Q: What does DFT-r2SCAN give for Re migration by the interstitial mechanism in WSi2 [I4/mmm] (remark: not checked against measurements; may not be converged with the cell's size)?
A: The formation energy of the highest transition state for Re migration, referenced to bulk Re is 9.69 eV.